Calculated properties

Crystal	Space group	Case	Method	Remark	Result
TaN (tantalum(III) nitride)	P-6m2, no. 187	Ag diffusing by the vacancy mechanism, on N's site, paired with a vacancy of N, rich limits set by the pure elements or spontaneous vacancies, ignoring other compounds	RPBE on r2SCAN geometries	the same calculation in r2SCAN missed its lab check; may not be converged with the cell's size; an upper bound; diffusion in real samples may be far faster	activation energy of diffusion with equilibrium vacancies, Ta-rich 4.77 eV; activation energy of diffusion with equilibrium vacancies, N-rich 6.66 eV
hydroxylated monoclinic HfO2(-111), with 2.3 terminal OH and 2.3 bridging OH per nm²	-	C atom (in C8H13HfO; bonded to 3 H and O) of the adsorbed product of the step O-H* + Hf(MeCp)2Me(OMe) → O-Hf(MeCp)Me(OMe)* + MeCpH, coverage 0.76 per nm²	HSE06 ΔSCF on r2SCAN+rVV10 geometries	not checked against measurements; the product may have lower forms	core-level C 1s binding-energy shift (relative to C bonded to 3 H and O in gaseous Hf(MeCp)2Me(OMe)) -0.32 eV
beta-Ga2O3	C2/m	Hf on Ga's site, octahedral Ga site, charge +1	HSE	-	5th to 6th shortest Hf–O interatomic distance 2.14 Å; k_stretch(Hf–O) for the 5th–6th nearest O 4.1 eV/Å²
β-Si3N4(0001) slab terminated by 6.0 NH2 and 6.0 NH per square nanometer of surface	-	N atom (in H4HfN2; bonded to 2 H and Hf; one of 2 alike) of the adsorbed product of the step N-H* + N-Hf(NH2)3* → (N)2Hf(NH2)2* + NH3 (earlier: HfCl4 binds at N-H and loses Cl as HCl, then NH3 replaces the grafted group's Cl with NH2, releasing HCl (three times)), coverage 0.67 per nm²	PBEsol ΔSCF on r2SCAN+rVV10 geometries	not checked against measurements; the product may have lower forms	N 1s core-level shift with respect to N bound to 3 H atoms in gaseous NH3 -4.07 eV